r2SCAN+D3(BJ)-ATM run on RbLiBr2 (Immm, no. 71), at 6 GPa finished: static dielectric constant κ = 4.7
LDA run on Sb3GaSe2S2Te2 (Cm) (remark: doubtful: it includes the strain energy of another functional's geometry) finished: enthalpy of mixing ΔH_mix from the Cm end members Sb3GaSe4Te2 and Sb3GaS4Te2 = -3.374 meV atom⁻¹